Simulation summary

crystal & symmetry & case & functional & remark & result \\
\hline
Ta2C & P-3m1 & interstitial Na & r²SCAN & - & net Bader charge of sodium 0.59 e; local magnetic moment on Na 0 μB; relaxation volume 16.1 Å^3; d$_{min}$(Na-Ta) 2.38 Å; d$_{min}$(Na-C) 2.44 Å \\
AlMo$_3$ & Pm$\bar{3}$n, no. 223 & Na diffusing by the vacancy mechanism, substitutional on the Mo site, paired with V_Mo & r²SCAN & - & q$_{Bader}$(Na) at the transition state 0.71 e; transition-state sodium magnetic moment 0 μB; saddle-point relaxation volume 3.7 Å^3; shortest Na-Mo interatomic distance at the saddle point 2.57 Å; shortest Na-Al interatomic distance at the saddle point 2.72 Å \\
TaN & P-6m2 & Na migration by the vacancy mechanism, on Ta's site, paired with a vacancy of Ta & r²SCAN & a structure wasn't relaxed in its final electronic state & Bader charge of Na in the lowest-energy configuration 0.80 e; μ(Na) in the lowest-energy state 0.01 μB; relaxation volume in the lowest-energy state -3.6 Å^3; d$_{min}$(Na-N) in the lowest-energy configuration 2.26 Å; d$_{min}$(Na-Ta) in the lowest-energy configuration 2.78 Å \\